formula & case & functional & remark & Ir 4f7/2 core-level binding energy relative to E$_{F}$ (calibrated against one experimental peak) [eV] & Ir 4f7/2 binding energy shift relative to the substrate peak [eV] \\
\hline
Ir(111) with a quarter monolayer of O adsorbed at fcc hollows in a (2×2) pattern & surface Ir atom (bonded to 9 Ir, and to Cl of the adsorbate; 1.2 Å below the adsorbate-free surface's top heavy atom; one of 2 alike) beside reacted GaCl3 (split into Cl2Ga (on Ir) and Cl (on Ir)), coverage 0.98 per nm² & RPBE ΔSCF on r2SCAN+rVV10 geometries & its lab check passed, but had no case like this; other products may be lower & 60.45 & -0.36 \\